Formula & Case & Functional & Remark & Polar displacement in the film's middle as a share of the bulk's (along the bulk's direction) [%] & Polar displacement of the cations relative to the anions in the film's middle (in-plane magnitude) [Å] & Polar displacement of the cations relative to the anions in the film's middle (toward the positive face) [Å] \\
\hline
slab model of the orthorhombic Pca21 ZrO2 (111) surface (free-standing, 5 cation layers) & polar along c, each face carrying 5 H2O per 46 Å² surface cell & r2SCAN+rVV10 & not checked against measurements & 70 & 0.205 & 0.062 \\
unsupported r-HfO2(111) film (R3, 5 cation layers) & orientation given for a 5.1 × 5.1 × 5.1 Å bulk cell, fluorine added as F⁻ to the positive face and substituted for oxygen on the negative face, 1 per face per 44 Å² cell & r2SCAN+rVV10 & not checked against measurements; it may have no barrier to the lower form; only metastable & 91 & 0.092 & 0.194 \\
slab model of the orthorhombic Pca21 Hf0.5Zr0.5O2 (011) surface (free-standing, 6 cation layers) & c-axis polarization, plane-by-plane Hf/Zr alternation, 1×2 surface supercell, 1 extra O²⁻ on the positive surface and as many missing from the negative surface per 75 Å² & r2SCAN+rVV10 & not checked against measurements & 90 & 0.149 & 0.218 \\